First-principles data

derived from HSE06, and from the study of doping limits (r2SCAN+rVV10, against HSE06's band edges) gives Zn2InAl3Se8 (P1) a separation of the n-type and p-type Fermi-level pinning energies of 1.26 eV.

r2SCANh gives Mg8Nb7O23(SO4)N (Pm) a volumetric mass density of 3.78 g/cm3 and a signed distance to the hull of all other phases (positive above) of 125 meV atom⁻¹.

HSE06 predicts that CsVTeO6 (Ima2) has a computed energy band gap of 3.41 eV.

r2SCAN+rVV10 predicts that Ge5O(AsO4)6 (R-3c) has an electron density-of-states effective mass of 0.48 m_e, a DOS effective mass md* for holes of 13.35 m_e, a smallest splitting between the lowest and next conduction bands near the conduction band minimum of 0.33 eV, an electron effective mass in the lightest direction of 0.47 m_e, an effective electron mass mn* in the direction of largest mass of 0.51 m_e and an absolute CBM offset between spin channels of 0.00 eV.

PBEsol predicts that Nb5Ge3 (I4/mcm) has a bulk elastic modulus of 195 GPa.

r2SCAN+rVV10 gives Ca3TeSeS (Imm2) a total magnetic moment per atom of 0.00 μB per atom.

r2SCAN gives YAg3Si2O7 (P6_3/m) a total magnetic moment per atom of 0.00 μB per atom.

r2SCAN+rVV10 predicts that GeSi5C6 (P31m) has a bulk elastic modulus of 224 GPa.

r2SCAN+U gives LaMn2AuTe2O12 (C2/c) a total magnetic moment per atom of 0.00 μB per atom.

r2SCAN+U gives Ti3SnNb2O13 (P2/m) a rigidity modulus of 65 GPa and a modulus of elasticity of 173 GPa.

r2SCAN+rVV10 predicts that CsLaO2 (R-3m) has a bulk elastic modulus of 74 GPa.

r2SCAN+rVV10 gives a (11-26)-oriented KNO3 surface (R-3c) (remark: perhaps lowered by a distortion) a specific surface energy of 0.21 J/m².

r2SCAN predicts that TlSc3Ta11C7S14 (R3) has a total magnetic moment per atom of 0.00 μB per atom.

RPBE gives the (001) surface of Nb3Ag (C2/m) a DFT (RPBE) adsorption energy for O* of 1.96 eV.

r2SCAN+rVV10 gives LiB22N22 (P-1) a total magnetic moment per atom of 0.00 μB per atom.

r2SCAN gives Sc13N15 (I4mm) a total magnetic moment per atom of 0.00 μB per atom.